Calculated properties

formula & symmetry & experiment & theory & theoretical band-gap energy [eV] \\
\hline
SrCrU2N5 & No. 71 & - & DFT-HSE06 & 1.43 \\
ilmenite CdSnO3 & R-3 & band gap 3.07 eV (ilmenite) & DFT-HSE06 & 2.79 \\